We ran DFT-HSE06 on tysonite LaF₃(101̄1) (space group P3̄c1) (terminated by F over half a layer of F, half a layer of F and La, from the bulk band edges) and found that its electron affinity (EA) is 0.11 eV.